Simulation summary

TASK on r²SCAN geometries predicts that Si3Ge (P-4m2) with N on 4.17% of the Si sites (1.5×10²¹ cm⁻³) (ordered alloy, periodic array of neutral dopants, site beside 4 Si, at the undoped r2SCAN lattice, site symmetry m, no spin-orbit coupling) (remark: not checked against measurements; another form is close in energy, and other methods may prefer it) has an energy of the conduction valley at 0.33 of the way from Γ to Z relative to the band edge (undoped host) of 0.254 eV and a change on doping in the energy of the conduction valley at 0.33 of the way from Γ to Z relative to the band edge of -0.027 eV.
DFT (r2SCAN) predicts that Si3Ge (P-4m2) doped with boron to 7.5×10²⁰ cm⁻³ (2.08% of the silicon sites) (ordered alloy, periodic array of neutral dopants, site beside 4 Si, at the undoped r2SCAN lattice, site symmetry -42m, no spin-orbit coupling) (remark: not checked against measurements; another form is close in energy, and other methods may prefer it) has an energy of the conduction valley at 0.33 of the way from Γ to Z relative to the band edge (undoped host) of 0.189 eV and a change on doping in the energy of the conduction valley at 0.33 of the way from Γ to Z relative to the band edge of 0.035 eV.
LAK on r²SCAN geometries gives As-substituted Si3Ge (P-4m2, 12.5% of the Ge sublattice, dopant concentration 1.5×10²¹ cm⁻³) (ordered-alloy model without spin-orbit coupling, periodic arrangement of neutral dopant atoms, undoped bulk r2SCAN cell dimensions) (remark: not checked against measurements) an energy of the conduction valley at 0.33 of the way from Γ to Z relative to the band edge (undoped host) of 0.156 eV and a change on doping in the energy of the conduction valley at 0.33 of the way from Γ to Z relative to the band edge of 0.100 eV.
LAK on r²SCAN geometries predicts that Si3Ge (P-4m2) doped with boron to 3.8×10²⁰ cm⁻³ (3.12% of the germanium sites) (ordered-alloy model without spin-orbit coupling, periodic arrangement of neutral dopant atoms, undoped bulk r2SCAN cell dimensions) (remark: not checked against measurements) has an energy of the conduction valley at 0.33 of the way from Γ to Z relative to the band edge (undoped host) of 0.156 eV and a change on doping in the energy of the conduction valley at 0.33 of the way from Γ to Z relative to the band edge of -0.009 eV.
TASK on r²SCAN geometries gives Si3Ge (P-4m2) doped with arsenic to 1.9×10²⁰ cm⁻³ (1.56% of the germanium sites) (ordered-alloy model without spin-orbit coupling, periodic arrangement of neutral dopant atoms, undoped bulk r2SCAN cell dimensions) (remark: not checked against measurements) an energy of the conduction valley at 0.33 of the way from Γ to Z relative to the band edge (undoped host) of 0.254 eV and a change on doping in the energy of the conduction valley at 0.33 of the way from Γ to Z relative to the band edge of 0.022 eV.
TASK on r²SCAN geometries gives Si3Ge (P-4m2) with Bi on 12.5% of the Ge sites (1.5×10²¹ cm⁻³) (ordered alloy, periodic array of neutral dopants, at the undoped r2SCAN lattice, no spin-orbit coupling) (remark: not checked against measurements) an energy of the conduction valley at 0.33 of the way from Γ to Z relative to the band edge (undoped host) of 0.254 eV and a change on doping in the energy of the conduction valley at 0.33 of the way from Γ to Z relative to the band edge of 0.225 eV.
TASK on r²SCAN geometries gives Al-substituted Si3Ge (P-4m2, 12.5% of the Ge sublattice, dopant concentration 1.5×10²¹ cm⁻³) (ordered-alloy model without spin-orbit coupling, periodic arrangement of neutral dopant atoms, undoped bulk r2SCAN cell dimensions) (remark: not checked against measurements) an energy of the conduction valley at 0.33 of the way from Γ to Z relative to the band edge (undoped host) of 0.254 eV and a change on doping in the energy of the conduction valley at 0.33 of the way from Γ to Z relative to the band edge of -0.051 eV.
HSE06 on r²SCAN geometries gives Te-substituted Si3Ge (P-4m2, 4.17% of the Si sublattice, dopant concentration 1.5×10²¹ cm⁻³) (ordered alloy, periodic array of neutral dopants, site beside 2 Si and 2 Ge, at the undoped r2SCAN lattice, site symmetry mm2, no spin-orbit coupling) (remark: not checked against measurements; another form is close in energy, and other methods may prefer it) an energy of the conduction valley at 0.33 of the way from Γ to Z relative to the band edge (undoped host) of 0.180 eV and a change on doping in the energy of the conduction valley at 0.33 of the way from Γ to Z relative to the band edge of -0.194 eV.